Computed values

At the r2SCAN meta-GGA level, Zn at the Σ11 (113)[1-10] symmetric tilt grain boundary in fcc Al (substituting on the most open Al site, one solute atom per 0.93 nm²) (remark: this method missed its lab check) shows a ΔE_seg (bulk Al substitutional reference, negative = exothermic segregation) of 0.03 eV.